AgCuGaAlS₄ in I4̄, point defect P(S) by the study of a defect (r²SCAN+rVV10, against HSE06's band edges) => defect's formation energy in mid-gap, under the growth that favours it 0.96 eV, peak energy of the acceptor's emission 1.29 eV, defect's classical barrier to capture 2.67 eV
gallium nitride in Pbca, point defect C(N) by the study of a defect (r²SCAN, against HSE06's band edges) => defect's formation energy in mid-gap, under the growth that favours it 1.99 eV
orthorhombic inverse perovskite Sr₃SiO, point defect Hᵢ by the study of a defect (r²SCAN, against HSE06's band edges) => defect's formation energy in mid-gap, under the growth that favours it 0.80 eV
CuAu₂TaTe₄ in P4̄2m, point defect Hᵢ by the study of a defect (r²SCAN+rVV10, against HSE06's band edges) => defect's formation energy in mid-gap, under the growth that favours it 1.46 eV
delafossite copper scandium oxide in R3̄m, point defect Mg(Sc) by the study of a defect (r²SCAN, against HSE06's band edges) => defect's formation energy in mid-gap, under the growth that favours it -0.64 eV
GaAlN₂ in R3m, point defect F(N) by the study of a defect (r²SCAN, against HSE06's band edges) => defect's formation energy in mid-gap, under the growth that favours it 2.27 eV
Cu₄Si₄As₄SeS₃ in Cm, point defect Hᵢ by the study of a defect (r²SCAN, against HSE06's band edges) => defect's formation energy in mid-gap, under the growth that favours it 1.58 eV
CuHgBeAlTe₄ in I4̄, point defect Hᵢ by the study of a defect (r²SCAN+rVV10, against HSE06's band edges) => defect's formation energy in mid-gap, under the growth that favours it 1.25 eV
MgBeTe₂ in I4̄2d, point defect P(Te) by the study of a defect (r²SCAN, against HSE06's band edges, with one trapped carrier's self-interaction removed) => defect's formation energy in mid-gap, under the growth that favours it 0.65 eV
CsAlTe₂ in C2/c, point defect Mg(Al) by the study of a defect (r²SCAN+rVV10, against HSE06's band edges, with one trapped carrier's self-interaction removed) => defect's formation energy in mid-gap, under the growth that favours it -0.06 eV
bismuth magnesium titanate in R3, point defect Liᵢ by the study of a defect (r²SCAN, against HSE06's band edges) => defect's formation energy in mid-gap, under the growth that favours it 1.47 eV, mid-gap cost of interstitial Li from its element -0.94 eV
AgCuHgSnS₄ in I4̄, point defect Hᵢ by the study of a defect (r²SCAN, against HSE06's band edges) => defect's formation energy in mid-gap, under the growth that favours it 0.92 eV